DFT results

[r²SCAN on r²SCAN+rVV10 geometries] amorphous SiO2 of ordinary density, built by bond switching, reaction Si-O + H2 → Si-H + H-O of one molecule with one Si-O bond, at one 1.64 Å bond picked for a low transition state, with the attacked Si bonded to 4 O, and the leaving O to 2 Si at an angle of 129° to the bond (remark: barely checked against measurements; the glass is a bond-switching model; probably about 0.2 eV too low, to judge by coupled cluster on molecules): ΔE‡ (relative to the separated gas molecule and glass) = 2.08 eV, activation barrier ΔE‡ referenced to the molecule's most stable precursor state at the bond = 2.11 eV
[PBE0-D3(BJ) on r²SCAN+rVV10 geometries] HfO2 glass, reaction Hf-O + H2S → Hf-SH + H-O of one molecule with one Hf-O bond, at one 2.08 Å bond picked for a low transition state and for a low product, with the attacked Hf bonded to 6 O, and the leaving O to 3 Hf at angles of 106° and 147° to the bond (remark: barely checked against measurements; a learned potential made the glass; other bonds change too; probably about 0.2 eV too low, to judge by coupled cluster on molecules; the search is unsure in glasses with a metal; the highest of 2 saddles; the attacked bond doesn't fully break; a higher saddle may lie on the way): ΔE‡ (relative to the separated gas molecule and glass) = 1.22 eV, activation barrier ΔE‡ referenced to the molecule's most stable precursor state at the bond = 1.07 eV
[rev-vdW-DF2 on r²SCAN+rVV10 geometries] amorphous As2Se3, reaction As-As + H2 → As-H + H-As of one molecule with one As-As bond, at one 2.54 Å bond picked as typical, with the attacked As bonded to 2 Se and 1 As, and the leaving As to 2 Se and 1 As at angles of 86° and 96° to the bond (remark: barely checked against measurements; a learned potential made the glass; probably about 0.2 eV too low, to judge by coupled cluster on molecules): ΔE‡ (relative to the separated gas molecule and glass) = 1.63 eV, activation barrier ΔE‡ referenced to the molecule's most stable precursor state at the bond = 1.46 eV
[PBE0-D3(BJ) on r²SCAN+rVV10 geometries] borosilicate glass with four B to 15 Si (modelled as Si30B8O72), reaction Si-O + H2 → Si-H + H-O of one molecule with one Si-O bond, at one 1.63 Å bond picked as typical, with the attacked Si bonded to 4 O, and the leaving O to 2 Si at an angle of 126° to the bond (remark: barely checked against measurements; the glass is a bond-switching model; probably about 0.2 eV too low, to judge by coupled cluster on molecules): ΔE‡ (relative to the separated gas molecule and glass) = 2.60 eV, activation barrier ΔE‡ referenced to the molecule's most stable precursor state at the bond = 2.68 eV
[rev-vdW-DF2 on r²SCAN+rVV10 geometries] amorphous SiBCN with 8% H (modelled as Si28B24N54C8H10), reaction Si-C + CH3OH → Si-OCH3 + H-C of one molecule with one Si-C bond, lowest found in a search over such bonds (remark: barely checked against measurements; the glass is a bond-switching model; this glass's gap and easiest reactions may be those of defects; probably about 0.2 eV too low, to judge by coupled cluster on molecules; the molecule may have easier ways to react; the attacked bond doesn't fully break): ΔE‡ (relative to the separated gas molecule and glass) = -0.05 eV
[rev-vdW-DF2 on r²SCAN+rVV10 geometries] phosphosilicate glass (PSG) with P:Si = 1:8 (Si32P4O74 model), reaction P=O + H2 → P(H)-OH of one molecule with one P=O bond, at one 1.46 Å bond picked for a low transition state, with the attacked P bonded to 4 O, and the double bond's O to 1 P (remark: barely checked against measurements; the glass is a bond-switching model; other bonds change too; probably about 0.2 eV too low, to judge by coupled cluster on molecules; the highest of 2 saddles): ΔE‡ (relative to the separated gas molecule and glass) = 1.55 eV, activation barrier ΔE‡ referenced to the molecule's most stable precursor state at the bond = 1.58 eV
[r²SCAN on r²SCAN+rVV10 geometries] amorphous La2O3, reaction La-O + NH3 → La-NH2 + H-O of one molecule with one La-O bond, at one 2.36 Å bond picked as typical, with the attacked La bonded to 6 O, and the leaving O to 4 La at angles of 100°, 120° and 133° to the bond (remark: barely checked against measurements; a learned potential made the glass; other bonds change too; probably about 0.2 eV too low, to judge by coupled cluster on molecules; the search is unsure in glasses with a metal; the attacked bond doesn't fully break; a higher saddle may lie on the way): ΔE‡ (relative to the separated gas molecule and glass) = 1.32 eV
[rev-vdW-DF2 on r²SCAN+rVV10 geometries] amorphous Si2N2O, reaction Si-N + HCl → Si-Cl + H-N of one molecule with one Si-N bond, at one 1.72 Å bond picked for a low transition state, with the attacked Si bonded to 1 O and 3 N, and the leaving N to 3 Si at angles of 87° and 122° to the bond (remark: barely checked against measurements; a learned potential made the glass; probably about 0.2 eV too low, to judge by coupled cluster on molecules; the highest of 2 saddles; the attacked bond doesn't fully break): ΔE‡ (relative to the separated gas molecule and glass) = 0.43 eV, activation barrier ΔE‡ referenced to the molecule's most stable precursor state at the bond = 0.10 eV
[r²SCAN on r²SCAN+rVV10 geometries] WO3 glass, reaction W-O + H2O → W-OH + H-O of one molecule with one W-O bond, at one 1.84 Å bond picked for a low product, with the attacked W bonded to 4 O, and the leaving O to 2 W at an angle of 122° to the bond (remark: barely checked against measurements; a learned potential made the glass; other bonds change too; its cells are open ones, with large voids; probably about 0.2 eV too low, to judge by coupled cluster on molecules; the search is unsure in glasses with a metal): ΔE‡ (relative to the separated gas molecule and glass) = 0.06 eV, activation barrier ΔE‡ referenced to the molecule's most stable precursor state at the bond = 0.55 eV
[PBE0-D3(BJ) on r²SCAN+rVV10 geometries] amorphous GeSe2, reaction Se-Se + HCl → Se-Cl + H-Se of one molecule with one Se-Se bond, at one 2.35 Å bond picked as typical, with the attacked Se bonded to 1 Se and 1 Ge, and the leaving Se to 1 Se and 1 Ge at an angle of 99° to the bond (remark: barely checked against measurements; a learned potential made the glass; other bonds change too; probably about 0.2 eV too low, to judge by coupled cluster on molecules): ΔE‡ (relative to the separated gas molecule and glass) = 1.35 eV, activation barrier ΔE‡ referenced to the molecule's most stable precursor state at the bond = 1.85 eV
[rev-vdW-DF2 on r²SCAN+rVV10 geometries] SrTiO3 glass, reaction Ti-O + NH3 → Ti-NH2 + H-O of one molecule with one Ti-O bond, at one 1.78 Å bond picked as typical, with the attacked Ti bonded to 4 O, and the leaving O to 1 Ti and 3 Sr at angles of 99°, 108° and 133° to the bond (remark: barely checked against measurements; a learned potential made the glass; other bonds change too; probably about 0.2 eV too low, to judge by coupled cluster on molecules; the search is unsure in glasses with a metal; the attacked bond doesn't fully break): ΔE‡ (relative to the separated gas molecule and glass) = 2.00 eV
[r²SCAN+rVV10] non-crystalline SiOₓ of composition x = 1.5 (Si44O66 cell), reaction Si-O + HCl → Si-Cl + H-O of one molecule with one Si-O bond, lowest found in a search over such bonds (remark: barely checked against measurements; the glass is a bond-switching model; probably about 0.2 eV too low, to judge by coupled cluster on molecules): ΔE‡ (relative to the separated gas molecule and glass) = 0.23 eV